DFT results

crystal & symmetry & system & method & frequency below which heat is carried in 100 nm grains (50%) [cm-1] & frequency below which heat is carried in 100 nm grains (90%) [cm-1] \\
\hline
GeRuS & Pmn21 & temp. 300 K & r2SCAN & 113 & 200 \\
YbAsO4 & I41/amd & at 600 K & r2SCAN & 74 & 257 \\
LiZnPSe4 & I-4 & temp. 600 K & r2SCAN+rVV10 & 36 & 89 \\
Ba2HfTe2S2 & I4/mmm & at 600 K & r2SCAN+rVV10 & 52 & 148 \\